crystal, symmetry, functional, distance to the next valence band [eV]
C10H20N4O4S, "P-1, #2", r2SCAN+rVV10, 0.06
CH4MoN2O4, "P2/c, #13", r2SCAN+rVV10, 0.00
KY(BH4)4, Cmcm, r²SCAN, 0.01
Ba3TeSe2, "P-3m1, #164", r2SCAN+rVV10, 0.00